Crystal & Space group & Case & Method & Total magnetic moment change ΔM upon vacancy formation [μ_B] \\
\hline
BeZn₂Se₃ & I4̄m2, tetragonal & V(Se)⁰ defect & r2SCAN+rVV10 & 0.00 \\
AlCd₂AgTe₄ & I4̄2m, tetragonal & V(Te)⁰ defect & r2SCAN+rVV10 & 0.00 \\
ZrCa₂O₄ & Pbam, orthorhombic & V(O)⁰ defect & r2SCAN & 0.00 \\
SnK₃Se₃ & P2₁/c, monoclinic & V(Se)⁰ defect & r2SCAN & 0.00 \\
AgNi₂La₂ & Cmmm, orthorhombic & V(Ni)⁰ defect & r2SCAN & 0.00 \\
Sr5Pt2Zn5 & Cmcm & neutral Zn vacancy & r2SCAN & 0.00 \\
Tl2Pb2Se3 & C2/m & neutral Se vacancy & r2SCAN+rVV10 & 0.00 \\
ZnIn2SnO6 & Ibca & neutral Zn vacancy & r2SCAN & 0.00 \\
MnFe3Al4 & I4/mmm & neutral Mn vacancy & r2SCAN & -3.43 \\
Sn₅Pt₃Ca₂ & Pnma, orthorhombic & V(Ca)⁰ defect & r2SCAN & 0.00 \\
Al₂Ti₅C₃ MAX phase & - & V(Al)⁰ defect & r2SCAN & 0.07 \\
cadmium indium sulfide & I4̄, tetragonal & V(S)⁰ defect & r2SCAN+rVV10 & 0.00 \\